orthorhombic CoNiFe₂ (space group Imm2)
functional: PBEsol
total magnetic moment per atom: 1.6 μB per atom

U2BiSbTe2 (space group P-4m2), 1 + 1 superlattice
functional: r2SCAN
total magnetic moment per atom: 0.9 μB per atom